First-principles data

Crystal; Symmetry; System; Functional; CBM depth below vacuum [eV]
UO3; P212121; (100) surface, 10.4 Å film; HSE06 hybrid DFT; 4.3
MgCd3STe3; R3m; (11-20) surface, 6.7 Å film; DFT-LDA; 3.9